Computed values

Compound, System, Theory, Remark, Result
interstitial H in amorphous In2O3 (in cells of 150 atoms), "averaged across samples, EF at the CBM, relative to half the H2 energy", HSE06, a learned potential made the glass; not checked against measurements, "min. E_f over sites (charge state +1) -1.73 eV; E_form at the most stable site (q = -1, hydride only for q = -1) 1.31 eV"
H at an interstitial site in amorphous In-Al-Zn oxide (In:Al:Zn = 3:1:2 at. ratio), "realization no. 6 of the 154-atom cell, electron chemical potential at the CBM, atomic reference ½H2", HSE06, a learned potential made the glass; not checked against measurements, "min. E_f over sites (charge state +1) -0.95 eV; E_form at the most stable site (q = -1, hydride only for q = -1) 0.71 eV"
interstitial H in amorphous In-Sn oxide (In:Sn = 9:1), "153-atom sample no. 3, Fermi level at the conduction band minimum, against ½H2", HSE06 (relaxed in HSE06), a learned potential made the glass; not checked against measurements; includes a lasting rearrangement of the glass, energy of formation at the most favourable site as a hydroxyl group with two neighbouring trapped electrons (charge -1) 0.68 eV
H_i in low-density a-InGaZnO4 (ρ = 4.75 g/cm³), "realization no. 3 of the 168-atom cell, electron chemical potential at the CBM, atomic reference ½H2", HISS, a learned potential made the glass; not checked against measurements, energy of formation at the most favourable site as a hydroxyl group with two neighbouring trapped electrons (charge -1) -0.38 eV